Simulation summary

We ran r2SCAN on Na4Li8Sn3P in Pm-3m and found that its magnetic moment is 0.0 μB per atom. As measured, In2Te3 (F-43m) has a formation enthalpy of -47 kcal/mol (298 K). When In2Te3 in R-3m is calculated with HSE06+D3, the formation energy is -0.3 eV per atom. We ran PBEsol on Ta2Fe4GaAl in P4/mmm and found that its volume is 12 Å³ per atom. When the (1 1 0) ScTi2Ru3 surface in Cmmm is calculated with r2SCAN, the surface energy is 2.7 J/m². We ran r2SCAN+rVV10 on the (1 0 0) Cd4SiAs4 surface in P-42_1c (remark: perhaps lowered by a distortion) and found that its surface energy is 0.5 J/m². We ran r2SCAN on NiSi2 in Fm-3m and found that its bulk modulus is 162 GPa. We ran Boltzmann equation in PET-MAD, on a structure that the potential relaxed and DFT didn't on TlLaIn12Te20 in C2 (temperature: 300) and found that its share of the lattice thermal conductivity that is tunnelling between modes at 300 K by the Boltzmann equation in a learned potential is 23.83 %, its share of the heat-carrying phonons' scattering that is by four-phonon collisions at 300 K by the Boltzmann equation in a learned potential is 15.3 %, its free path beyond which half of the heat is carried at 300 K by the Boltzmann equation in a learned potential is 32.0 nm, its lattice thermal conductivity along a at 300 K by the Boltzmann equation in a learned potential is 0.38 W/(m K), its lattice thermal conductivity along b at 300 K by the Boltzmann equation in a learned potential is 0.25 W/(m K) and its lattice thermal conductivity along c at 300 K by the Boltzmann equation in a learned potential is 0.40 W/(m K). When the (01-12) BaNi3P7 surface in R3m is calculated with r2SCAN (remark: perhaps lowered by a distortion), the surface energy is 0.3 J/m². When Cs4BaSr3Sb3AsO12 in P3 is calculated with r2SCAN, the shear modulus is 19 GPa and the Young's modulus is 48 GPa. We ran r2SCAN on the (310) surface of Ag5InSn in C2/c and found that its surface energy is 0.8 J/m². When Mg17HgSi9 in R3 is calculated with r2SCAN, the magnetic moment is 0.0 μB per atom. When the (01-11) Lu2O2Te surface in P-3m1 is calculated with r2SCAN, the surface energy is 0.5 J/m². We ran r2SCAN on BaTiO(BO3)F in P1 and found that its density is 4.26 g/cm³, its energy above competing phases is 112 meV/atom and its cohesive energy is 6.35 eV/atom. When cubic perovskite BaZrO3 is calculated with the Bethe-Salpeter equation (on r2SCAN's bands), the binding energy of the lowest singlet exciton by the Bethe-Salpeter equation is 0.346 eV, the height of the first bright exciton above the lowest singlet is 19 meV, the separation of the lowest singlet from the first that isn't dark is 19 meV, the total oscillator strength of the first bright exciton is 2.23 per nm³, the best-polarised oscillator strength of the first bright exciton is 2.2 per nm³ and the height of the lowest singlet exciton above the lowest triplet is 23.9 meV. When (NF3)(CF4) in P2_1/c is calculated with the Bethe-Salpeter equation for an X-ray absorption spectrum (on r2SCAN's bands), the cross-section at the first peak of the N K edge by the Bethe-Salpeter equation is 24.65 Mb. When LiCa3Mg5P5S in P3m1 is calculated with HSE06, the theoretical band gap is 2.0 eV. We ran r2SCAN on Cu2ZnAl in P-3m1 and found that its phonon-limited resistivity at 300 K is 5 μΩ cm. We ran r2SCAN on Li3Zn2Sn4 in P6_3/mmc and found that its shear modulus is 15 GPa and its Young's modulus is 41 GPa. We ran r2SCAN+rVV10 on Sb4TeSe5 in R-3m and found that its bulk modulus is 34 GPa. We ran r2SCAN on Ni5Zn3 in Cmmm and found that its density is 9.01 g/cm³, its energy above competing phases is 28 meV/atom, its cohesive energy is 3.62 eV/atom and its states at Fermi level is 0.66 per eV per atom. We ran r2SCAN on Nb2S in P4/mmm and found that its spin polarisation of the current, negative for the minority spin is 0.00 %, its lowest plasma frequency of any direction is 1.75 eV, its highest plasma frequency of any direction is 4.04 eV, its resistivity times mean free path is 18.1 10⁻¹⁶ Ω m², its resistivity times mean free path, along the best axis is 13.5 10⁻¹⁶ Ω m² and its resistivity times mean free path, along the worst axis is 56.6 10⁻¹⁶ Ω m². When MgCd4Te5 in I-4m2 is calculated with r2SCAN+rVV10, the shear modulus is 13 GPa and the Young's modulus is 36 GPa. We ran r2SCAN on W2RhPt3 in Cm and found that its magnetic moment is 0.0 μB per atom. When NaLi3Cu2Sn2 in R3m is calculated with r2SCAN, the formation energy is -0.2 eV per atom.